compound	symmetry	case	method	result
BaMg2O3	Immm	(100) surface, 5.3 Å film	r2SCAN	computed direct band gap 2.549 eV
(001) LaRhSi surface	P213, No. 198	12.7 Å slab	HSE06	work function Φ 3.20 eV